Crystal  Space group  System  Theory  Remark  Surface energy [J/m²]
(001)-oriented ScTiNi surface  Pnma, No. 62  3.7-Å-thick slab  DFT (PBEsol)  -  1.77
Mg3IrCu2  P-3m1  (10-10) surface, 3.8 Å film  rev-vdW-DF2  doubtful: it includes the strain energy of another functional's geometry  1.21
(101)-oriented NbW3Mo2 surface  P4/mmm, No. 123  12.0-Å-thick slab  WC  doubtful: it includes the strain energy of another functional's geometry  3.80
Na2AgCl3  I4/mmm  (100) surface, 7.8 Å film  r2SCAN meta-GGA  -  0.37